First-principles data

With r2SCAN, we obtain for a Ga atom (bonded to 4 O; 3.63 Å from the defect) at interstitial H (charge +1; as a hydroxyl; nearest metals Ga at 2.6 Å, In at 2.6 Å, Zn at 2.6 Å, Zn at 2.9 Å and Ga at 3.2 Å) in InGaZnO4 (amorphous) (remark: not checked against measurements; a learned potential made the glass; includes a lasting rearrangement of the glass; without the cell's charged background, about 0.2 eV higher per unit of positive charge; with the core hole its sign may differ) a Ga 1s XPS binding energy shift (initial-state approximation) referenced to the mean of all Ga sites in the defect-free film of -0.56 eV and a Ga 1s binding energy shift in the initial-state approximation, relative to the same atom without the defect of -0.10 eV.